Simulation summary

* elementary step SiCl$_3$* → SiCl$_2$* + Cl* at the Ni/Si-terminated (111) surface of NiSi: rev-vdW-DF2 (remark: not checked against measurements) ΔE$_{rxn}$ (species adsorbed separately) -0.62 eV
* an extra Al atom in fluorosilicate glass (SiOF) with 7% F, charge 0, mean over cells' lowest sites: PBEsol on r2SCAN geometries (remark: not checked against measurements; the glass is a bond-switching model) solution energy referenced to bulk Al 2.30 eV, E$_{sol}$ vs. isolated Al atom -1.51 eV
* bcc W(100) with one surface W vacancy per cell, surface cell area 161 Å²: DFT-r2SCAN (remark: not checked against measurements; the bare face reconstructs in this cell) fraction of reflected electrons with conserved in-plane wavevector 0.63, proportion of electrons scattered into another band on reflection 0.35
* Si(100) (2×1) reconstructed surface with every dimer atom capped by one H, tetrakis(dimethylamido)molybdenum adsorbed, 1.18 nm² of surface per supercell: transition-state theory on rev-vdW-DF2//r2SCAN+rVV10 (remark: not checked against measurements; an electron probably moves on adsorption) Arrhenius desorption activation energy of the intact molecule at 250 °C 0.59 eV, lg(k$_{des}$/s⁻¹), molecular desorption, T = 150 °C 11.2, lg(k$_{des}$/s⁻¹), molecular desorption, T = 250 °C 12.6
* NH$_3$ binding to [Ru(NH$_3$)$_2$(H$_2$O)$_4$]²⁺ in water (giving [Ru(NH$_3$)$_3$(H$_2$O)$_3$]²⁺ + H$_2$O): PBE0-D3(BJ)/SMD//B3LYP-D4 with no outer waters (remark: the same calculation in ωB97M-V/SMD missed its lab check; the method's mean absolute error on like measurements is 8.8 log units) log stability constant (log₁₀ K) at 25 °C 9.9
* Mg and Zr co-doped wurtzite GaN (16.7% and 16.7% of cation sites, respectively), (0001) film, ε$_{xx}$ = ε$_{yy}$ = 0%, single SQS cell (Ga$_{32}$Mg$_8$Zr$_8$N$_{48}$): r2SCAN+rVV10 volume per cation 24.36 Å3, lattice parameter ratio c/a 1.585, mean dimensionless internal parameter, u 0.3843, σ$_∥$ (mean in-plane stress, tensile positive) 0.0 GPa
* a-La$_2$O$_3$/a-SiO$_2$ interface with a nearby oxygen vacancy, 0.5 Å into the amorphous La2O3 from interface 1, total charge 0, reaction: the O vacancy + H2 → 2 H on its cations: RPBE (remark: one path at one site in one model; not checked against measurements) activation energy of the forward reaction 0.13 eV, backward barrier 0.88 eV, total-energy change from initial to final state -0.75 eV
* monoclinic HfO2 (P21/c), interstitial N next to interstitial N, charge +2, at a 3-fold site of O, C1 symmetry: HSE06 at r2SCAN's lattice length of the defect's N-N bond 1.211 angstrom
* bare Ru(0001) surface, tricarbonyl(1,3-cyclohexadiene)ruthenium adsorbed on a full inhibitor layer of butanal (bound by butanal → C4H7O* + ½ H2; 3.8 per nm²), less one molecule per cell,, 1.57 nm² of surface per supercell: r2SCAN+rVV10 (remark: not checked against measurements; it binds more strongly between the inhibitors; the inhibitors move aside, over an unknown barrier) molecular adsorption energy (negative if bound) -0.74 eV
* single Al atom adsorbed on Rh(111), no reaction with the surface: DFT-PBEsol (remark: the same calculation in r2SCAN+rVV10 missed its lab check) binding energy relative to the free atom (positive = bound) 4.75 eV
* a-Si$_3$N$_4$ with 4.3 NH$_2$/nm² and 4.3 NH/nm², reaction [C5H9O2]* + Hf(NMe2)4 → NMe2* + [C5H9O2]Hf(NMe2)3 (Hf(NMe2)4 = tetrakis(dimethylamido)hafnium) at a full inhibitor layer of pivalic acid (bound by tBuCOOH + NH2* → C5H9O2* + NH3; 3.4 per nm²), 1.16 nm² of surface per supercell: ωB97M-V//r2SCAN+rVV10 (remark: not checked against measurements; from a constrained structure, not a true saddle; its edge-sharing tetrahedra may be unusually reactive; one patch of a glass that a learned potential made; other bonds change too; the slab has a lower form) saddle-point energy relative to the isolated reactants 5.00 eV, activation energy from the adsorbed state 5.75 eV
* adsorbate layer of NH$_2$ on Mo$_3$Si(110) with Si termination, slab area 1.35 × 10⁻¹⁴ cm² per cell: RPBE//rev-vdW-DF2 (remark: not checked against measurements; the surface itself rearranges; at best metastable in rev-vdW-DF2; a forced packing, past saturation) E$_f$ per adsorbate at 17.7 nm⁻² (average, referenced to NH$_3$(g) and H$_2$(g)) 0.91 eV